compound	space group	case	functional	remark	result
NbMo5	Cmmm	(010) surface, 4.5 Å film	DFT (PBE)	doubtful: it includes the strain energy of another functional's geometry	surface energy 2.6 J/m²
CrOBr	-	sheet	hybrid DFT (HSE06)	-	electron affinity 4.0 eV